We ran PW91 on Co6NbTa in #187 (under uniaxial strain of +2.4% in the [0001] direction, other dimensions fixed) and found that its density of states within about 0.2 eV of the Fermi level is 0.952 states/eV per atom.
When NbTaN in #8 (+3% isotropic strain within the (001) plane) is calculated with PBEsol, the density of states within about 0.2 eV of the Fermi level is 0.384 states/eV per atom, the energy relative to the unstrained cell is 32.32 meV/atom and the mean in-plane stress, positive in tension is 13.21 GPa.
We ran r2SCAN on BiY2O2 in #139 (+1.5% isotropic strain within the (001) plane) (remark: doubtful) and found that its density of states within about 0.2 eV of the Fermi level is 0.121 states/eV per atom.
When Pd4GeSi in #12 (-3.6% isotropic strain within the (001) plane) is calculated with PBE, the density of states within about 0.2 eV of the Fermi level is 0.375 states/eV per atom.
We ran PBE on SnNiCuPd in #216 and found that its density of states within about 0.2 eV of the Fermi level is 0.492 states/eV per atom and its mean Fermi velocity is 7.131 10⁵ m/s.
We ran LDA on CuGaO2 (copper gallium oxide) in #160 (-1.2% isotropic strain within the (10-10) plane) and found that its density of states within about 0.2 eV of the Fermi level is 0.272 states/eV per atom, its mean Fermi velocity is 1.756 10⁵ m/s, its energy relative to the unstrained cell is -0.657 meV/atom and its mean in-plane stress, positive in tension is 0.202 GPa.
We ran optB86b-vdW on Zr2NbV2Re in C2/m (-1.5% biaxial strain in the (010) plane) and found that its density of states within about 0.2 eV of the Fermi level is 1.105 states/eV per atom.
We ran PW91 on Ga2Ag3Au3 in #187 and found that its density of states within about 0.2 eV of the Fermi level is 0.358 states/eV per atom.
When MoCrC2 in #166 is calculated with PBE, the density of states within about 0.2 eV of the Fermi level is 0.505 states/eV per atom, the mean Fermi velocity is 3.718 10⁵ m/s, the spin polarisation near the Fermi level is 30.11 % and the largest spin moment on one atom is 1.845 μB.
We ran WC on V2Ti3N5 in #166 (remark: doubtful) and found that its density of states within about 0.2 eV of the Fermi level is 0.514 states/eV per atom.
We ran r2SCAN on WP (tungsten phosphide) in #216 and found that its density of states within about 0.2 eV of the Fermi level is 1.303 states/eV per atom and its mean Fermi velocity is 3.617 10⁵ m/s.
We ran LAK on Cd2Mg2S3Te in Pmmm and found that its density of states within about 0.2 eV of the Fermi level is 0.044 states/eV per atom.
When an isolated sheet of TiSSe is calculated with r2SCAN, the density of states within about 0.2 eV of the Fermi level is 0.126 states/eV per atom.
When KSbO2S in #99 is calculated with LAK (remark: doubtful), the density of states within about 0.2 eV of the Fermi level is 0.182 states/eV per atom.
We ran LDA on Pb2MnFeO6 in P4/mmm and found that its density of states within about 0.2 eV of the Fermi level is 0.439 states/eV per atom, its spin polarisation near the Fermi level is 27.76 % and its largest spin moment on one atom is 2.595 μB.
We ran LDA on Pb4Ge3Sn in #25 and found that its density of states within about 0.2 eV of the Fermi level is 0.208 states/eV per atom.